hexagonal VB2, Te_B, doped with 6.25% tellurium by r2SCAN+rVV10 → density of states within about 0.4 eV of the Fermi level 0.542 states/eV per atom
VRu2Ni (P4/mmm, No. 123) by r²SCAN → density of states within about 0.4 eV of the Fermi level 0.779 states/eV per atom
MnSbTe (P21/c) by WC → density of states within about 0.4 eV of the Fermi level 0.648 states/eV per atom, spin polarisation near the Fermi level -57.64 %, largest spin moment on one atom 1.630 μB
HfNbTi3C5 (R3m, No. 160), W_Ti (site 3 of 3), 1-in-12 replacement by r²SCAN → density of states within about 0.4 eV of the Fermi level 0.234 states/eV per atom
CaCuF6 (R-3, No. 148), neutral V_Cu, 32-atom simulation cell by PBEsol → density of states within about 0.4 eV of the Fermi level 0.432 states/eV per atom, spin polarisation near the Fermi level -81.83 %, net spin moment of the cell 1 μB, largest spin moment on one atom 0.646 μB
HfZr4TiN6 (Pm, No. 6), O_N (next to 2 Ti and 4 Zr), 1-in-12 replacement by r²SCAN → density of states within about 0.4 eV of the Fermi level 0.344 states/eV per atom
Ba2Ta5Nb3O12 (Fmmm) by PBEsol → density of states within about 0.4 eV of the Fermi level 0.228 states/eV per atom, energy of mixing from BaNb4O6 and BaTa4O6 in the P4/mmm structure -6.075 meV/atom
Ta2NbSb (P42/mmc), Ti substituting for Nb, 1 in 8 by OFR2 → density of states within about 0.4 eV of the Fermi level 0.673 states/eV per atom
Ta8Ag3Au (P1, No. 1) by HSE12s → density of states within about 0.4 eV of the Fermi level 0.668 states/eV per atom
NiCu7Zn4 (P-1, No. 2) by AM05 → density of states within about 0.4 eV of the Fermi level 0.336 states/eV per atom
Ba2MgAl3Ge4 (P-4m2, No. 115), neutral V_Al (4-fold site), 30-atom simulation cell by r²SCAN → density of states within about 0.4 eV of the Fermi level 0.172 states/eV per atom
CaHf4S8 (R-3m, No. 166), Nb_Hf (site 1 of 2), 1-in-8 replacement by r²SCAN → density of states within about 0.4 eV of the Fermi level 0.323 states/eV per atom
SrCoO2Br (Cmcm, No. 63), Cl_Br, 1-in-6 replacement by r²SCAN (remark: doubtful: the cells may be in different spin or electronic states, so their differences needn't come from the stated change) → density of states within about 0.4 eV of the Fermi level 0.033 states/eV per atom, spin polarisation near the Fermi level -96.65 %, largest spin moment on one atom 1.754 μB
Y2Zn6Ge3 (P31m) by HSE06 → density of states within about 0.4 eV of the Fermi level 0.135 states/eV per atom
AlNbCN (P3m1, No. 156), O_C, 1-in-9 replacement by PBEsol → density of states within about 0.4 eV of the Fermi level 0.413 states/eV per atom
VPt6Pd (P4/mmm, No. 123), neutral v_Pt (next to 2 Pd, 8 Pt and 2 V), 32-atom simulation cell by r2SCAN+rVV10 → density of states within about 0.4 eV of the Fermi level 0.940 states/eV per atom